Calculated properties

pristine TiN(100) against an amorphous SiO₂ surface carrying 4.1 OH groups per nm², initial uptake of WF6 after the inhibitor aniline (100 Pa; a layer with a one-molecule gap in each cell wherever it stays), precursor at 10 Pa by transition-state theory on optB88-vdW//r²SCAN+rVV10 (no better than guessing on published processes) (remark: r2SCAN+rVV10 missed its lab check on sticking probabilities; first steps on ideal surfaces, not a film's selectivity; one patch of a glass that a learned potential made; the slab has a lower form; this approach missed its lab check on selectivity; uptake on TiN(100) is rough) -> base-10 logarithm of the TiN(100)-to-SiO₂ uptake rate ratio at 250 °C 6.2, base-10 logarithm of the TiN(100)-to-SiO₂ uptake rate ratio at 400 °C 5.5, base-10 logarithm of the TiN(100)-to-SiO₂ uptake rate ratio at 550 °C 4.8